First-principles data

[r2SCAN+rVV10] NaSrIrCl6 (P-31c), Mössbauer signal from 193Ir nuclei: chemical isomer shift of Ir relative to iridium metal = -2.10 mm/s